Computed values

## SbO(PO4) (C2/c, No. 15)
HSE results
calculated VBM–CBM gap: 4.84 eV

## BaAu4In2Al (R-3m)
r²SCAN results
ε″ (interband, 3 eV): 9.6
ε″ (interband, 5 eV): 3.4

## ScRuAl3 (Pm-3m, No. 221)
r²SCAN results
mean Bader charge on scandium atoms: 1.42 e
mean Bader charge on ruthenium atoms: -4.28 e
mean Bader charge on aluminum atoms: 0.95 e

## AgNi5Se8 (F-43m, No. 216)
r2SCAN with spin–orbit coupling results
spin magnetization: 0.06 T